Simulation summary

compound & system & method & remark & Hf 4f7/2 chemical shift referenced to the substrate's own Hf 4f7/2 line [eV] \\
\hline
HfO$_{2}$($\bar{1}$11) (monoclinic, hydroxylated, 2.3 terminal OH + 2.3 bridging OH + 2.3 H$_{2}$O per nm²) & surface Hf atom (bonded to 6 O, and to O of the adsorbate; 1.9 Å below the adsorbate-free surface's top heavy atom) beside the adsorbed product of the step O-H* + Ti(OiPr)4 → O-Ti(OiPr)3* + iPrOH, adsorbed at a surface density of 0.76 × 10¹⁴ per cm² & HSE06 ΔSCF on r2SCAN+rVV10 geometries & its lab check passed, but had no case like this; the product may have lower forms; less sure for a transition metal in a compound & 0.10 \\